Simulation summary

bilayer of a-Hf0.5Zr0.5O2 on top of a-SiO2, Si atom (bonded to 3 O at 1.66 to 1.70 Å and 1 Zr at 2.88 Å; 1.4 Å from the defect's centre; 0.9 Å into the amorphous SiO2 from the interface) at an O vacancy (charge 0; 0.3 Å into the amorphous Hf0.5Zr0.5O2 from the interface) in a stack
functional: PBEsol ΔSCF on HSE06 geometries
remark: atoms' shifts narrowly missed their lab check; one small model of the interface; the frozen core made Si's shifts 12% too large in test molecules
Si 2p binding energy shift relative to the average inside the defect-free amorphous SiO2: -1.69 eV
Si 2p binding energy shift due to initial-state effects, relative to the line averaged over the interior of the amorphous SiO2 before the defect is introduced: -0.90 eV
final-state relaxation component of the silicon 2p photoemission shift from the average line inside the amorphous SiO2 before the defect is introduced: -0.79 eV

aqueous oxidation of the Si-H bond of Si(SiH3)(NH2)(OH)-H (a cluster model of silicon with nitrogen) by HO2⁻, stepwise oxidation mechanism, 3 additional explicit waters, etchant concentration 1 mol/L
functional: DLPNO-CCSD(T)/CBS//B3LYP-D4 plus ωB97M-V/SMD solvation
remark: this method missed its lab check; probably overstates the barrier, as another protonated group would leave first; B3LYP-D4 and ωB97M-V disagree, so the saddle may be misplaced
Gibbs free energy barrier at 25 °C (largest rise from the reactants or any preceding minimum, including off-path minima): 46.5 kJ/mol
log10 of the per-bond transition state theory rate in s⁻¹ at 25 °C in 1 M etchant: 4.6

amorphous ternary oxide containing indium and zinc in a mole ratio of 1 to 1, O atom (bonded to 3 In and 1 Zn; 3.81 Å from the defect) at interstitial H (charge -1; as H on metal; nearest metals In at 1.8 Å, Zn at 2.6 Å, In at 3.1 Å, Zn at 3.1 Å and Zn at 3.1 Å)
functional: DFT (r2SCAN)
remark: not checked against measurements; a learned potential made the glass; usually not the lowest form at this charge; without the cell's charged background, about 0.2 eV higher per unit of positive charge; with the core hole its sign may differ
initial-state O 1s core-level binding energy shift relative to the O average in the defect-free film: 0.30 eV
defect-induced initial-state shift in the O 1s binding energy of the same atom: -0.04 eV

the aqueous cleavage of the Ge-O bond of Ge(OGeH3)(OH)2-OGeH3 (a cluster model of GeO2) by H3PO4, 3 further explicit waters, etchant at 1 mol/L, associative path
functional: r2SCAN-D4/SMD//B3LYP-D4
remark: this method missed its lab check; in ωB97M-V/SMD it lies below a neighboring minimum, so is no barrier from that side
Gibbs free energy of the first transition state (Ge-O bond formation and H transfer) relative to the separated reactants at 25 °C: 9.2 kJ/mol